When CH2OH adsorbed on Rh(111) precovered with 1.9 (Cp) per nm² (1.57 nm² cell) is calculated with r2SCAN+rVV10//rev-vdW-DF2 (remark: the same calculation in rev-vdW-DF2 missed its lab check on clean surfaces; the slab's lower magnetic state isn't used), the ΔE_f (vs. CH₄(g), H₂O(g), H₂(g)) is 1.01 eV.